L10 NiFe(110) surface, d<sub>slab</sub> = 8.9 Å | PBEsol | net moment: 1.71 μB/atom